Computed values

[r2SCAN0] Sr₇CdSn₈F₄₈ (Fm3̄m, No. 225): density ρ = 3.30 g/cm³, energy relative to competing phases = 11 meV atom⁻¹
[r2SCAN] alpha-quartz BeF₂: density ρ = 2.40 g/cm³, energy relative to competing phases = -2038 meV atom⁻¹, E_coh per atom = 5.36 eV atom⁻¹; vs measured: BeF2 (amorphous, glass): density 1.99 g/cm³; BeF2 (cristobalite): cohesive energy 4.94 eV per atom
[r2SCAN] Hf₃Fe₂Si₃ (Cmcm, No. 63): density ρ = 9.86 g/cm³, energy relative to competing phases = 26 meV atom⁻¹, E_coh per atom = 6.00 eV atom⁻¹, density of states at the Fermi energy = 0.42 per eV per atom
[r2SCAN] Lu12RuTa3O28 (C2): density ρ = 9.52 g/cm³, energy relative to competing phases = 7 meV atom⁻¹, E_coh per atom = 7.17 eV atom⁻¹
[r2SCAN] A15 Nb3Al (Pm-3n): density ρ = 7.29 g/cm³, E_coh per atom = 5.95 eV atom⁻¹, density of states at the Fermi energy = 1.647 per eV per atom; vs measured: density 7.3 g/cm³ (A15)
[r2SCAN] Pt₁₁GaGe₂₄ (P2/m, No. 10): density ρ = 10.19 g/cm³, energy relative to competing phases = 47 meV atom⁻¹, E_coh per atom = 4.68 eV atom⁻¹, density of states at the Fermi energy = 0.32 per eV per atom
[r2SCAN] Zn₂V₂O₇ (P1̄, No. 2), spin-paired calculation: density ρ = 4.06 g/cm³, E_coh per atom = 5.16 eV atom⁻¹
[r2SCAN+rVV10] ZnSe (P6₃mc, No. 186): density ρ = 5.34 g/cm³, energy relative to competing phases = -494 meV atom⁻¹, E_coh per atom = 3.02 eV atom⁻¹; vs measured: ZnSe (cubic, F-43m): density 5.26 g/cm³; ZnSe (zincblende, F-43m): cohesive energy 2.7 eV per atom
[r2SCAN] LiCeCu₂P₂ (P3̄m1, No. 164): density ρ = 5.89 g/cm³, energy relative to competing phases = -30 meV atom⁻¹, E_coh per atom = 4.25 eV atom⁻¹, density of states at the Fermi energy = 0.26 per eV per atom
[r2SCAN+rVV10] EuMg₂Al₂N₄ (Cm, No. 8): density ρ = 4.73 g/cm³, energy relative to competing phases = 9 meV atom⁻¹, E_coh per atom = 4.95 eV atom⁻¹, density of states at the Fermi energy = 0.08 per eV per atom
[r2SCAN] CaTi₂SnO₆ (Amm2, No. 38): density ρ = 4.54 g/cm³, energy relative to competing phases = 39 meV atom⁻¹, E_coh per atom = 6.14 eV atom⁻¹
[r2SCAN] TiGe (P2₁3, No. 198), spin-paired calculation: density ρ = 6.15 g/cm³, E_coh per atom = 4.75 eV atom⁻¹, density of states at the Fermi energy = 0.914 per eV per atom; vs measured: TiGe (orthorhombic, Pmm2): density 5.86 g/cm³